Calculated properties

Compound  Space group  System  Method  Remark  Surface energy γ [J m⁻²]
TiV<sub>2</sub>C<sub>2</sub>  R-3m  (0001) facet  r2SCAN  -  2.70
Lu<sub>6</sub>Ni<sub>2</sub>Sn  Immm  (011) facet, no spin  r2SCAN  -  1.31
CoSn-type iron monostannide  -  (0001) facet  r2SCAN  -  1.02
Ho<sub>3</sub>O<sub>4</sub>Cl  Cmcm  (100) facet  r2SCAN+rVV10  -  1.19
Ti<sub>2</sub>CoNi  Fm-3m  (331) facet  r2SCAN  -  2.20
BiFeO  C2/m  (001) facet  r2SCAN  -  0.31
CaAu<sub>3</sub>Si  P4/nmm  (201) facet  r2SCAN  -  0.73
CeVO3  Pnma  (121) surface  r2SCAN  -  1.31
MnTe  F-43m  (111) surface  r2SCAN+rVV10  may be polar  0.58
LaNiGe<sub>3</sub>  I4mm  (112) facet, no spin  r2SCAN  -  0.92
Ca<sub>2</sub>Sn<sub>3</sub>O<sub>8</sub>  C2/m  (100) facet  r2SCAN  -  0.85
Ti<sub>10</sub>OsSb<sub>5</sub>  I422  (301) facet  r2SCAN  -  1.51
elemental phosphorus (P)  C2/m  (021) facet  r2SCAN+D4  -  0.14
Y<sub>4</sub>Mg<sub>3</sub>Tl  R-3m  (11-20) facet  r2SCAN  -  1.03
BaIn6  Cmmm  (010) surface  r2SCAN  -  0.33
Rb<sub>2</sub>Lu<sub>4</sub>Cu<sub>4</sub>S<sub>9</sub>  C2/m  (001) facet  r2SCAN  -  0.50